Computed values

crystal  space group  case  theory  remark  result
OH on S's site in free-standing monolayer GeS (puckered)  -  -  r²SCAN+rVV10  not checked against measurements  formation energy when neutral (from O2 gas, H2 gas and α-S) -0.76 eV
the reaction SiH2I2* → SiH2I* + I* on Si-terminated NiSi2(111) precovered with 5.2 CH2CHCH2 per nm²  -  1.15 nm² cell  r²SCAN+rVV10//rev-vdW-DF2  not checked against measurements; the surface itself rearranges; the layer has a lower arrangement that the search missed; the search may have missed a lower arrangement of the layer  reaction energy (each species adsorbed separately) -0.63 eV
amorphous Al2O3 bearing 7.2 OH groups per square nanometer  -  surface Al atom (bonded to 5 O, and to N of the adsorbate; 1.8 Å below the adsorbate-free surface's top heavy atom) beside intact adsorbed W(NtBu)2(NMe2)2, adsorbate coverage of 0.45 per nm²  HSE06 ΔSCF on r²SCAN+rVV10 geometries  its lab check passed, but had no case like this; one small patch, and a learned potential made the glass; the surface is metastable, as it has a lower form; its calibration, in a metal, may not carry over; at best metastable, as a reacted form is lower  core-level Al 2p3/2 binding energy (from the vacuum level of the adsorbate-free surface, calibrated to one measured line) 79.40 eV
half-monolayer (2×1) phase of O in triply coordinated sites on Mo(110)  -  Cl atom (bonded to Ta; Cl-Ta 2.26 Å; one of 2 alike) of intact adsorbed TaCl5, adsorbate coverage of 0.89 per nm²  RPBE ΔSCF on r²SCAN+rVV10 geometries  not checked against measurements; at best metastable, as a reacted form is lower  core-level Cl 2p3/2 binding-energy shift (relative to Cl bonded to Ta in gaseous TaCl5, a mean over 5 such atoms, after adding the adsorbate-free surface's work function) -2.03 eV
Ag located at the Σ7 (0001) twist grain boundary of hcp Ru  -  solute coverage of one atom per 1.33 nm²  r²SCAN  this method missed its lab check  segregation energy from a substitutional site in bulk Ru (negative if bound) (most stable site) -0.76 eV
amorphous In-Ga-Zn oxide (In:Ga:Zn = 2:3:1)  -  Ga atom (bonded to 4 O; 2.55 Å from the defect) at interstitial H (charge -1; as a hydroxyl; nearest metals Zn at 2.3 Å, Ga at 2.5 Å, In at 2.7 Å, In at 3.0 Å and Ga at 3.1 Å)  LAK on r²SCAN geometries  such values missed their lab check; a learned potential made the glass; it may ionize in a larger cell; metals trap two of the electrons, and in HSE06 such forms are almost never as stable as charge +1; includes a lasting rearrangement of the glass  quadrupole coupling C_Q of ⁷¹Ga 13.2 MHz
Co  Fm-3m  P_i diffusion, ferromagnetic host, exposed to PH3 and H2 at 1 bar each, treated as a dilute solid solution with no compound precipitation  r²SCAN + harmonic transition-state theory on rescaled RPBE geometries and vibrations  not checked against measurements; this functional tends to overestimate metals' moments  log10 of the permeability in atoms/(m s) (100 °C) -23.4; log10 of the permeability in atoms/(m s) (400 °C) -2.4; log10 of the permeability in atoms/(m s) (800 °C) 7.6
rutile SnO2  -  N–In complex (N_O–In_Sn), lowest formation energy configuration for each q  DD-r²SCAN  the supercell may bias an open shell's anisotropy; not checked against measurements  slope of the formation energy with tensile biaxial strain in the (001) plane (charge +3, Fermi level at the valence band top) -159 meV/%; slope of the formation energy with tensile strain under uniaxial stress along [100] (charge +3, Fermi level at the valence band top, minimum over orientations) -57 meV/%; slope of the formation energy with tensile strain under uniaxial stress along [100] (charge +3, Fermi level at the valence band top, maximum over orientations) -6 meV/%
surface reaction CH3CH2CHC_ads → CH3CHCHC_ads + H_ads on RuAl(110), Al/Ru termination  -  -  harmonic transition-state theory on rev-vdW-DF2  this method missed its lab check on barriers  log10 of the forward rate constant in s⁻¹ (200 °C) 6.8; log10 of the forward rate constant in s⁻¹ (300 °C) 7.7; log10 of the forward rate constant in s⁻¹ (400 °C) 8.4; log10 of the backward rate constant in s⁻¹ (300 °C, per site at unit coverages) 4.4
monoclinic ZrO2  -  vacancy–Hf complex (V_O–Hf_Zr), charge 0, on the O site with 4 Zr at 2.15 to 2.27 Å, atom: Hf with 6 O at 2.02 to 2.24 Å, part of the defect  PBEsol ΔSCF on r²SCAN geometries  such values missed their lab check, which had only other elements; the frozen core may make Hf's shifts 10 to 20% too large  core-level Hf 4f binding-energy shift (relative to Hf on Zr's site at charge 0) -0.33 eV
cubic Y2O3  Ia-3  O–Hf complex (O_i–Hf_Y), charge -2, C1 symmetry, local vibrational mode: the 3rd highest of 3, mostly of atoms other than the defect's O  PBEsol at r²SCAN's lattice  its lab check passed, but had no case like this; may lie within the host's longitudinal optical band  harmonic wavenumber 604 cm-1
HfSSe (Se-Hf-S from the bottom) on ZrS2 bilayer midway between AbC AcB and AbC BaC stacking  -  bottom-up stacking notation, uppercase anions, strained into a commensurate 1×1 cell  optB86b-vdW  not checked against measurements; sensitive to the choice of valence shells  energy relative to AbC AcB stacking 14.81 meV per unit cell; interlayer spacing between the facing atomic planes 3.141 Å